Calculated properties

Y$_4$H$_{11}$F [#8], keeping the La$_4$H$_{11}$F lattice by r²SCAN-L (remark: doubtful: a control may not isolate what it is meant to, or may not be quite as described) → calculated minimum vertical band gap 1.716 eV
ordered In$_{0.6}$Al$_{0.4}$Sb$_{0.4}$As$_{0.6}$ [#44], ε$_{biax}$ = +2% in the (010) plane by hybrid DFT (HSE06) → calculated minimum vertical band gap 0.527 eV
C$_{10}$H$_3$Br$_2$Cl$_2$IN$_2$ [#1], under 2 GPa by HSE06+D3 → calculated minimum vertical band gap 3.987 eV, orientationally averaged effective hole mass (harmonic average) 4.379 m₀
C$_{10}$H$_6$Te$_2$ [#2], ε$_{biax}$ = -2.4% in the (001) plane by HSE06+D3 → calculated minimum vertical band gap 2.827 eV, orientationally averaged effective hole mass (harmonic average) 1.655 m₀
Cd5SSeTe3 [R3m], +4.5% biaxial strain in the (0001) plane by DFT (PBEsol) → calculated minimum vertical band gap 0.330 eV
HfZr$_2$S$_2$Se$_4$ [#156] by HSE06+D3(BJ) → calculated minimum vertical band gap 1.758 eV
GeC [P3m1], on the lattice of SiC by hybrid DFT (HSE06) → calculated minimum vertical band gap 4.586 eV
wurtzite zinc(II) sulfide, ε$_{biax}$ = -1.5% in the (11$\bar{2}$0) plane by hybrid DFT (HSE06) → calculated minimum vertical band gap 3.465 eV [observed: unstrained ZnS (2H, P63mc): band gap = 3.91 eV (2 K, gap at Gamma)]
KAuSe [#63] by hybrid DFT (HSE06) → calculated minimum vertical band gap 3.000 eV
Tl$_2$PbBr$_4$ [#12], -3.6% uniaxial strain parallel to [100] by GLLB-SC (remark: doubtful: the cell may not be fully relaxed) → calculated minimum vertical band gap 3.873 eV
C$_{17}$H$_{15}$NO$_4$ [#1], under 4.5 GPa by PBEsol+D3(BJ) → calculated minimum vertical band gap 2.224 eV
wurtzite ZnSe [P63mc] by optB88-vdW → calculated minimum vertical band gap 1.086 eV [observed: band gap = 2.8 eV (wurtzite, 0 K, direct)]